- CO2 [P42/mnm], at 4 GPa: mBEEF theoretical smallest valence-to-conduction band gap at the same k-point 8.230 eV
- rhombohedral HfZr$_7$C$_4$N [R3m, no. 160]: PBEsol C$_{33}$ 291.6 GPa, C$_{44}$ 84.42 GPa, Poisson's ratio (Voigt–Reuss–Hill average) 0.242, speed of sound (longitudinal, polycrystalline) 6.452 km/s, v$_t$ (polycrystal) 3.762 km/s, θ$_D$ from elastic constants 500.3 K